DFT results

| crystal | space group | functional | ⟨q_Bader⟩(Ca) [e] | ⟨q_Bader⟩(Pd) [e] | ⟨q_Bader⟩(Si) [e] |
|---|---|---|---|---|---|
| Ca3Pd4Si2 | C2/m | r2SCAN | 1.40 | -1.03 | -0.04 |